Relaxed structures from a DFT study of Ti on Si's site at the Si core of the 30° Shockley partial in SiC (F-43m)

They can include metastable forms and reference structures, such as a clean host or a free molecule. Learned potentials proposed many of the starting structures, and made any amorphous part.

The host after the guest has left (288 C and 288 Si atoms), relaxed in r2SCAN:
576
Lattice="16.4965 -15.1155 0.7512 15.6266 15.1155 -0.6638 0 0 12.3218" pbc="T T T"
C 9.608 7.229 -0.272
Si 20.342 5.346 -0.167
C 20.322 7.225 -0.173
Si 11.404 7.855 -0.188
Si 22.093 7.857 -0.229
C 11.422 9.751 -0.167
C 16.854 2.197 -0.055
Si 13.273 2.825 -0.091
Si 18.618 2.83 -0.08
C 13.223 4.71 -0.142
C 18.573 4.713 -0.125
Si 15.004 5.337 -0.121
C 14.987 7.223 -0.132
Si 16.768 7.85 -0.128
C 16.772 9.736 -0.104
Si 13.219 10.372 -0.106
Si 18.549 10.361 -0.123
C 18.57 12.246 -0.071
Si 11.668 0.3 0.041
C 13.264 12.265 -0.034
Si 15.065 12.898 -0.016
C 9.975 -0.363 0.116
Si 9.988 -2.253 0.229
Si 20.63 -2.194 0.184
C 22.522 -5.33 0.317
C 24.331 -2.75 0.33
Si 8.253 -4.816 0.366
Si 24.318 -4.678 0.386
C 8.273 -2.995 0.36
C 6.464 -5.394 0.452
Si 4.706 -2.234 0.547
Si 26.179 -2.186 0.65
C 4.736 -0.337 0.658
Si 3.05 0.319 0.744
C 31.676 -0.321 0.848
Si 29.917 0.317 0.906
Si 24.774 0.527 0.876
C 3.238 2.21 0.914
C 26.419 -0.318 0.967
Si 5.059 2.821 0.974
Si 26.538 2.902 1.14
C 5.099 4.714 1.058
C 26.551 4.771 1.167
Si 6.904 5.319 1.19
Si 8.708 7.873 1.241
C 7.369 -0.502 1.26
C 8.785 2.145 1.318
C 24.782 2.342 1.261
C 10.525 4.702 1.329
Si 22.993 5.391 1.295
C 22.983 7.258 1.299
Si 10.566 2.809 1.385
Si 21.268 2.847 1.404
C 15.904 4.71 1.427
C 21.234 4.729 1.365
Si 12.314 5.334 1.381
Si 17.678 5.339 1.416
C 12.305 7.225 1.365
C 17.658 7.223 1.407
Si 19.433 7.85 1.379
Si 14.093 7.851 1.405
C 14.107 9.741 1.431
C 19.431 9.73 1.399
Si 15.893 10.369 1.447
C 23.197 -0.273 1.516
C 14.181 2.195 1.473
C 19.513 2.205 1.465
Si 15.952 2.825 1.473
C 15.935 12.259 1.508
Si 17.721 12.894 1.496
C 12.525 -0.325 1.619
C 17.838 -0.318 1.585
Si 9.001 0.269 1.571
Si 14.281 0.309 1.583
Si 19.589 0.32 1.559
C 14.398 -12.903 1.693
Si 16.184 -12.273 1.672
C 16.231 -10.382 1.731
Si 18.018 -9.754 1.743
Si 16.22 -4.719 1.739
C 16.172 -2.834 1.688
Si 12.61 -2.21 1.706
Si 17.94 -2.203 1.685
Si 12.694 -9.734 1.779
C 12.692 -7.854 1.797
C 18.033 -7.863 1.765
Si 14.466 -7.23 1.766
Si 19.822 -7.236 1.801
C 14.446 -5.347 1.753
C 19.815 -5.342 1.781
Si 10.888 -4.734 1.816
Si 21.605 -4.705 1.829
C 10.855 -2.853 1.781
C 21.574 -2.809 1.763
Si 7.359 -2.304 1.841
Si 23.364 -2.14 1.792
C 23.416 -7.886 1.919
Si 9.135 -7.247 1.897
C 9.125 -5.379 1.909
C 25.219 -5.33 1.965
Si 5.576 -4.764 2.008
C 5.59 -2.892 2.037
Si 27.025 -4.727 2.117
Si 5.797 0.274 2.114
C 27.062 -2.834 2.201
Si 28.878 -2.21 2.27
C 2.192 -0.326 2.276
Si 0.446 0.315 2.326
C 29.008 -0.315 2.435
Si 27.251 0.337 2.522
C 5.989 2.154 2.505
C 27.378 2.232 2.651
Si 25.659 5.38 2.731
Si 7.817 2.744 2.781
Si 23.896 2.905 2.813
C 7.813 4.664 2.767
C 23.881 4.776 2.81
Si 9.607 5.32 2.841
C 9.609 7.228 2.808
C 22.161 2.225 2.936
C 13.22 4.707 2.939
Si 20.343 5.349 2.913
C 14.988 7.224 2.949
C 20.324 7.23 2.908
Si 11.405 7.853 2.892
Si 22.094 7.87 2.852
C 11.423 9.747 2.913
Si 22.257 0.343 3.023
C 11.483 2.184 2.967
C 16.857 2.198 3.026
Si 13.266 2.819 2.992
Si 18.619 2.832 3
C 18.574 4.715 2.956
Si 15.003 5.336 2.959
Si 16.769 7.851 2.952
C 16.778 9.74 2.977
Si 13.219 10.37 2.973
Si 18.559 10.367 2.957
C 13.265 12.26 3.044
C 18.6 12.258 3.008
C 15.191 -0.321 3.13
C 20.502 -0.304 3.102
Si 11.585 0.302 3.134
Si 16.944 0.312 3.111
Si 15.061 12.897 3.063
C 17.061 -12.904 3.201
Si 18.857 -12.275 3.212
C 13.511 -2.841 3.246
C 18.856 -2.83 3.247
Si 15.272 -2.206 3.217
C 9.791 -0.343 3.216
Si 13.529 -12.265 3.255
C 13.568 -10.375 3.304
C 18.906 -10.384 3.283
Si 20.702 -9.763 3.339
Si 15.347 -9.749 3.281
C 15.355 -7.86 3.302
Si 11.802 -7.236 3.35
Si 17.136 -7.234 3.302
C 11.786 -5.358 3.341
C 17.121 -5.346 3.287
Si 13.552 -4.723 3.294
Si 18.903 -4.718 3.303
Si 9.944 -2.219 3.314
Si 20.632 -2.188 3.259
C 10.031 -7.869 3.41
C 20.721 -7.866 3.355
Si 22.516 -7.24 3.431
C 22.52 -5.332 3.398
C 24.323 -2.76 3.414
C 6.455 -5.372 3.534
Si 8.218 -4.735 3.453
Si 24.316 -4.681 3.468
C 8.18 -2.817 3.452
Si 4.768 -2.243 3.624
Si 26.151 -2.173 3.733
C 4.947 -0.349 3.715
Si 3.146 0.303 3.807
C 31.664 -0.323 3.926
C 26.307 -0.285 4.035
Si 29.92 0.319 3.978
C 3.261 2.198 3.988
Si 5.073 2.81 4.048
C 5.104 4.709 4.131
Si 26.525 2.894 4.219
C 24.753 2.348 4.337
C 26.546 4.766 4.252
Si 6.906 5.319 4.266
Si 8.709 7.873 4.321
C 8.751 2.127 4.417
C 10.518 4.692 4.412
C 21.236 4.728 4.445
Si 22.995 5.388 4.365
C 12.303 7.222 4.446
C 22.983 7.255 4.371
C 19.516 2.205 4.546
Si 10.552 2.796 4.472
Si 21.272 2.845 4.481
C 15.904 4.71 4.507
Si 12.311 5.329 4.463
Si 17.678 5.339 4.496
C 17.658 7.222 4.488
Si 14.092 7.85 4.486
Si 19.432 7.848 4.46
C 14.106 9.741 4.512
C 19.428 9.728 4.483
Si 15.893 10.369 4.527
C 23.089 -0.309 4.571
Si 14.283 0.309 4.645
Si 19.6 0.32 4.633
C 14.183 2.195 4.551
Si 15.953 2.825 4.552
C 15.935 12.259 4.585
Si 17.723 12.895 4.569
C 12.532 -0.328 4.667
C 17.845 -0.318 4.666
Si 24.729 0.529 4.672
C 14.399 -12.901 4.774
Si 16.182 -12.27 4.753
C 16.23 -10.38 4.812
Si 18.016 -9.752 4.823
C 18.031 -7.862 4.846
Si 14.465 -7.231 4.848
C 14.446 -5.347 4.836
Si 16.22 -4.719 4.82
C 10.856 -2.858 4.836
C 16.173 -2.834 4.771
C 21.557 -2.822 4.844
Si 12.609 -2.213 4.774
Si 17.943 -2.203 4.766
Si 8.929 0.261 4.823
Si 12.691 -9.737 4.861
C 12.691 -7.856 4.88
Si 19.819 -7.237 4.881
C 19.811 -5.346 4.862
Si 10.889 -4.738 4.883
Si 21.598 -4.712 4.91
Si 23.335 -2.158 4.866
C 23.417 -7.886 4.998
Si 9.136 -7.25 4.957
C 9.126 -5.383 4.954
C 25.221 -5.33 5.045
Si 5.573 -4.769 5.101
Si 7.336 -2.297 5.103
Si 27.027 -4.726 5.193
C 5.577 -2.901 5.15
C 27.067 -2.833 5.269
Si 28.884 -2.216 5.344
C 2.201 -0.324 5.323
Si 0.448 0.315 5.385
Si 5.721 0.291 5.367
C 29.031 -0.322 5.499
Si 27.298 0.323 5.587
C 5.956 2.178 5.604
C 7.34 -0.49 5.682
C 27.38 2.224 5.727
C 7.808 4.673 5.848
Si 25.659 5.394 5.813
Si 7.797 2.76 5.872
Si 23.891 2.949 5.905
C 23.876 4.803 5.896
Si 9.605 5.322 5.923
C 9.608 7.229 5.889
Si 22.093 7.857 5.932
C 11.5 2.185 6.046
C 22.165 2.225 6.021
C 13.223 4.71 6.019
C 18.573 4.713 6.036
Si 15.004 5.337 6.039
Si 20.342 5.346 5.993
C 14.987 7.223 6.029
C 20.322 7.225 5.988
Si 16.768 7.85 6.033
Si 11.404 7.855 5.973
C 11.422 9.751 5.994
Si 18.549 10.361 6.038
Si 22.225 0.333 6.121
C 16.854 2.197 6.105
Si 13.273 2.825 6.07
Si 18.618 2.83 6.081
C 16.772 9.736 6.057
Si 13.218 10.372 6.055
C 18.57 12.246 6.09
C 13.264 12.265 6.127
Si 15.065 12.898 6.145
C 15.176 -0.32 6.21
C 20.488 -0.31 6.199
Si 11.668 0.3 6.202
Si 16.937 0.311 6.191
C 17.063 -12.905 6.276
Si 13.53 -12.266 6.334
Si 18.86 -12.276 6.288
C 13.501 -2.835 6.327
C 18.856 -2.832 6.33
Si 15.266 -2.205 6.297
Si 20.63 -2.194 6.345
C 9.975 -0.363 6.277
C 13.568 -10.377 6.385
C 18.907 -10.384 6.359
Si 20.704 -9.767 6.416
Si 15.347 -9.749 6.362
C 15.356 -7.861 6.383
C 20.723 -7.868 6.434
Si 11.799 -7.23 6.431
Si 17.136 -7.234 6.383
C 11.777 -5.35 6.423
C 17.122 -5.347 6.369
Si 13.548 -4.72 6.375
Si 18.902 -4.719 6.385
Si 9.988 -2.252 6.39
C 10.024 -7.85 6.491
Si 22.517 -7.24 6.511
C 22.522 -5.33 6.478
Si 8.253 -4.816 6.527
Si 24.319 -4.678 6.547
C 8.273 -2.995 6.521
C 24.331 -2.75 6.491
C 6.464 -5.394 6.613
Si 4.706 -2.234 6.708
Si 26.179 -2.186 6.811
C 4.736 -0.337 6.819
Si 3.05 0.319 6.905
C 31.676 -0.321 7.009
Si 24.774 0.527 7.037
C 26.419 -0.318 7.128
Si 29.917 0.317 7.067
C 3.238 2.21 7.075
Si 5.059 2.821 7.135
C 5.099 4.714 7.219
Si 26.538 2.902 7.301
C 26.551 4.771 7.328
C 7.369 -0.502 7.42
C 24.782 2.342 7.422
Si 6.904 5.319 7.351
Si 8.708 7.873 7.402
C 8.785 2.145 7.479
Si 10.566 2.809 7.546
C 10.525 4.702 7.49
C 21.234 4.729 7.526
Si 12.314 5.334 7.542
Si 22.993 5.391 7.456
C 12.305 7.225 7.526
C 22.983 7.257 7.46
Si 19.433 7.85 7.54
C 14.181 2.195 7.634
C 19.513 2.205 7.626
Si 15.952 2.825 7.634
Si 21.268 2.847 7.565
C 15.904 4.71 7.588
Si 17.678 5.339 7.577
C 17.658 7.223 7.568
Si 14.093 7.851 7.566
C 14.107 9.741 7.592
C 19.431 9.73 7.56
Si 15.893 10.368 7.608
C 17.838 -0.318 7.746
C 23.197 -0.273 7.676
Si 9.001 0.269 7.732
Si 14.281 0.309 7.744
Si 19.589 0.32 7.72
C 15.935 12.259 7.669
Si 17.721 12.894 7.657
Si 16.184 -12.273 7.833
C 16.172 -2.834 7.849
Si 17.94 -2.203 7.846
C 12.526 -0.325 7.78
C 14.398 -12.903 7.854
C 16.231 -10.382 7.892
Si 18.018 -9.754 7.904
Si 12.694 -9.734 7.94
C 18.033 -7.863 7.926
Si 14.466 -7.23 7.927
C 14.446 -5.347 7.914
C 19.815 -5.342 7.942
Si 16.22 -4.719 7.9
C 10.855 -2.853 7.942
C 21.574 -2.809 7.924
Si 12.61 -2.21 7.867
C 12.692 -7.854 7.958
Si 19.822 -7.236 7.961
Si 10.888 -4.734 7.977
Si 21.605 -4.705 7.99
Si 7.359 -2.304 8.002
Si 23.364 -2.141 7.953
C 23.416 -7.886 8.08
Si 9.135 -7.247 8.058
C 9.125 -5.379 8.07
C 25.219 -5.33 8.126
Si 5.576 -4.764 8.169
C 5.59 -2.892 8.198
Si 27.025 -4.727 8.278
Si 5.797 0.274 8.275
C 27.062 -2.834 8.362
Si 28.878 -2.21 8.431
C 2.192 -0.326 8.437
Si 0.446 0.315 8.487
C 29.007 -0.315 8.596
Si 27.251 0.337 8.683
C 5.989 2.154 8.666
C 27.378 2.231 8.812
Si 7.817 2.744 8.942
C 7.813 4.664 8.928
Si 25.659 5.38 8.892
Si 23.896 2.905 8.974
C 23.881 4.775 8.971
Si 9.607 5.32 9.002
C 9.609 7.228 8.969
Si 22.094 7.87 9.013
C 11.483 2.184 9.128
C 22.161 2.225 9.097
C 13.22 4.707 9.1
C 18.574 4.715 9.117
Si 15.003 5.336 9.12
Si 20.343 5.349 9.074
C 14.988 7.224 9.109
C 20.324 7.23 9.069
Si 11.405 7.853 9.053
Si 16.769 7.851 9.113
C 11.423 9.747 9.074
C 16.778 9.74 9.138
Si 13.219 10.37 9.134
Si 18.559 10.367 9.118
Si 22.257 0.343 9.184
C 16.857 2.198 9.186
Si 13.266 2.819 9.152
Si 18.619 2.832 9.161
C 13.265 12.26 9.205
C 18.6 12.258 9.169
Si 15.061 12.897 9.224
C 15.191 -0.321 9.29
C 20.502 -0.304 9.263
Si 11.585 0.302 9.295
Si 16.944 0.312 9.272
C 17.061 -12.904 9.361
Si 13.528 -12.265 9.416
Si 18.857 -12.275 9.373
C 18.906 -10.384 9.444
Si 15.347 -9.749 9.442
C 17.121 -5.346 9.448
C 13.511 -2.841 9.407
C 18.856 -2.83 9.408
Si 15.272 -2.206 9.378
Si 20.632 -2.188 9.42
C 9.791 -0.343 9.377
C 13.567 -10.375 9.465
Si 20.702 -9.763 9.499
C 15.355 -7.86 9.463
C 20.721 -7.866 9.516
Si 11.802 -7.237 9.511
Si 17.136 -7.234 9.463
C 11.786 -5.358 9.502
Si 13.552 -4.723 9.455
Si 18.903 -4.718 9.464
Si 9.944 -2.219 9.475
C 10.031 -7.869 9.571
Si 22.516 -7.24 9.592
C 22.52 -5.332 9.559
Si 8.218 -4.735 9.614
Si 24.316 -4.681 9.629
C 8.18 -2.817 9.613
C 24.323 -2.76 9.575
C 6.455 -5.372 9.695
Si 4.768 -2.243 9.785
Si 26.151 -2.173 9.894
C 4.947 -0.349 9.876
Si 3.146 0.303 9.968
C 31.664 -0.323 10.087
Si 29.92 0.319 10.139
C 3.261 2.198 10.149
C 26.307 -0.285 10.197
Si 5.073 2.81 10.209
C 5.104 4.709 10.292
Si 26.525 2.894 10.38
C 26.546 4.766 10.413
Si 6.906 5.319 10.427
C 24.753 2.348 10.498
Si 22.995 5.388 10.526
C 22.983 7.255 10.532
Si 8.709 7.873 10.482
C 8.751 2.127 10.578
Si 10.552 2.796 10.633
Si 21.272 2.845 10.642
C 10.518 4.692 10.573
C 21.236 4.728 10.606
Si 12.311 5.329 10.624
C 12.303 7.222 10.606
C 17.658 7.222 10.649
Si 14.092 7.85 10.647
Si 19.432 7.848 10.621
C 19.428 9.728 10.644
C 23.089 -0.31 10.732
C 14.183 2.195 10.711
C 19.516 2.205 10.707
Si 15.953 2.825 10.713
C 15.904 4.71 10.668
Si 17.678 5.339 10.657
C 14.106 9.741 10.673
Si 15.893 10.369 10.688
C 15.935 12.259 10.746
Si 17.723 12.895 10.73
C 12.532 -0.328 10.828
C 17.845 -0.318 10.827
Si 14.283 0.309 10.806
Si 19.6 0.32 10.794
Si 24.729 0.529 10.833
C 14.399 -12.901 10.934
Si 16.182 -12.27 10.914
C 16.173 -2.834 10.932
Si 12.609 -2.213 10.934
Si 17.943 -2.203 10.927
C 16.23 -10.38 10.973
Si 18.016 -9.752 10.984
Si 12.691 -9.737 11.022
C 12.691 -7.856 11.041
C 18.031 -7.862 11.007
Si 14.465 -7.231 11.008
Si 19.819 -7.237 11.042
C 14.446 -5.347 10.997
C 19.811 -5.346 11.023
Si 10.889 -4.738 11.044
Si 16.22 -4.719 10.981
C 10.856 -2.858 10.997
C 21.557 -2.822 11.005
Si 23.335 -2.159 11.026
Si 8.929 0.261 10.984
Si 9.136 -7.25 11.117
C 9.126 -5.383 11.115
Si 21.598 -4.712 11.071
C 23.417 -7.886 11.159
C 25.221 -5.33 11.206
Si 5.573 -4.769 11.262
C 5.577 -2.901 11.311
Si 7.336 -2.297 11.263
Si 27.026 -4.726 11.354
C 27.067 -2.833 11.43
Si 28.885 -2.216 11.505
C 2.201 -0.324 11.484
Si 0.448 0.315 11.546
Si 5.721 0.291 11.528
C 29.031 -0.322 11.66
Si 27.298 0.323 11.748
C 7.34 -0.49 11.843
C 5.956 2.178 11.764
C 27.38 2.224 11.888
Si 7.797 2.76 12.033
C 7.808 4.673 12.009
Si 25.659 5.394 11.974
Si 23.891 2.95 12.066
C 23.876 4.803 12.056
Si 9.605 5.322 12.084
C 11.5 2.185 12.207
C 22.165 2.225 12.182
Si 22.225 0.333 12.282
C 17.063 -12.905 12.437
Si 18.86 -12.276 12.449
C 15.176 -0.32 12.371
C 20.488 -0.31 12.36
Si 16.937 0.311 12.352
Si 13.53 -12.266 12.495
C 13.568 -10.376 12.545
C 18.907 -10.384 12.519
Si 15.347 -9.749 12.523
C 15.356 -7.861 12.544
Si 17.136 -7.234 12.543
C 17.122 -5.347 12.529
Si 13.548 -4.72 12.536
Si 18.902 -4.719 12.546
C 13.501 -2.835 12.487
C 18.855 -2.832 12.491
Si 15.266 -2.204 12.458
Si 20.704 -9.767 12.576
C 20.723 -7.868 12.595
Si 11.799 -7.23 12.592
C 11.777 -5.35 12.583
C 10.024 -7.849 12.651
Si 22.517 -7.24 12.672
